{"compound": "tetragonal ordered Ge0.25Si0.75", "space_group": "P-4m2", "system": "Te on the Ge site (TeGe), an ordered alloy", "method": "HSE06", "nearest-neighbor Te-Si distance (charge state +1) [Å]": 2.62, "distance of the Te atom from the lattice site, charge +1 [Å]": 0.06, "nearest-neighbor Te-Si distance (charge state 0) [Å]": 2.60, "distance of the Te atom from the lattice site, charge 0 [Å]": 0.16}